First-principles data

* Ta6WCo5 (Immm, #71): DFT-PBEsol (remark: not the ground state) net moment 0.62 μB per atom
* EuAu2Ge2 (I4/mmm, #139): LDA+U+SOC net moment 1.40 μB per atom
* MgNi5 (Cmmm), (010) surface, 10.7 Å film: SOGGA net moment 0.41 μB per atom
* MnNiV2O7 (C2, #5): r2SCAN+rVV10 (remark: not the ground state) net moment 0.64 μB per atom